Calculations on trigonal indium gallium arsenide (InGa5As6) [P3m1] with r2SCAN+D3(BJ)+SOC yield a formation energy from the elements of -0.41 eV/atom.
With HSE06, we obtain for tetragonal intermetallic Mo5CuAl2 [P-4m2] (remark: doubtful: it includes the strain energy of another functional's geometry) a formation energy from the elements of 0.00 eV/atom.
With HSE06, we obtain for rhombohedral cesium tin oxide (Cs2Sn2O3) [R-3m] a calculated band gap of 1.71 eV.
With PBEsol, we obtain for rhombohedral Cs2O8Se2Sr [R-3m] a C44 of 18.36 GPa, a maximum zone-centre phonon frequency ω_max of the modelled cell of 885.0 1/cm, a ν_H of 0.327, a longitudinal wave velocity of the polycrystalline aggregate of 3.266 km/s, a polycrystalline shear wave velocity of 1.655 km/s and an elastic Debye temperature θ_D of 212.5 K.